First-principles data

## IGZO (InGaZnO4), O PKA, Ga/Zn-ordered layered cell with b shortest and c longest, coordinated by 2 Ga and 2 Zn, 182-atom cell, 0 K, kick direction [0.08 1 0.03], 40° off the closest bond direction, missing the O atom 3.2 Å downrange by 0.6 Å, one MD trajectory at 17.2 eV recoil energy
r²SCAN molecular dynamics results
remark: may be off, as a trajectory didn't conserve energy well
distance of the struck atom from its site (at 28.32 fs): 2.41 Å
distance of the struck atom from its site (at 42.61 fs): 2.29 Å
distance of the struck atom from its site (at 64.23 fs): 2.75 Å
distance of the struck atom from its site (at 93.38 fs): 2.49 Å
distance of the struck atom from its site (at 141.9 fs): 2.79 Å
distance of the struck atom from its site (at 207.67 fs): 3.41 Å

## disilicon dinitride oxide (Si2N2O), O PKA, Si2N2O-type structure (a > b > c), 2 Si neighbours, 200 atoms, 0 K, knock-on launched ≈3° from [001], 79° off the nearest bonded-neighbour direction, 0.2 Å impact parameter with the O atom 4.8 Å ahead, single 17.2 eV recoil
r²SCAN molecular dynamics results
remark: may be off, as a trajectory didn't conserve energy well
distance of the struck atom from its site (at 28 fs): 2.72 Å
distance of the struck atom from its site (at 41.03 fs): 3.45 Å
distance of the struck atom from its site (at 63.31 fs): 3.83 Å
distance of the struck atom from its site (at 93.11 fs): 4.39 Å
distance of the struck atom from its site (at 140.43 fs): 4.56 Å
distance of the struck atom from its site (at 210.65 fs): 4.74 Å

## gallium antimonide (GaSb) (F-43m), Sb PKA, PKA coordinated by 4 Ga, 144-atom supercell, 0 K, recoil direction [1 0.08 0.09], 55° from the direction to a bonded neighbor, impact parameter 1.6 Å with the Ga atom 4.8 Å ahead, single trajectory, PKA energy 13.1 eV
r²SCAN molecular dynamics results
distance of the struck atom from its site (at 76.78 fs): 2.68 Å
distance of the struck atom from its site (at 116.12 fs): 3.41 Å
distance of the struck atom from its site (at 176.12 fs): 3.75 Å
distance of the struck atom from its site (at 258.62 fs): 3.57 Å
distance of the struck atom from its site (at 386.12 fs): 3.69 Å
distance of the struck atom from its site (at 573.62 fs): 2.84 Å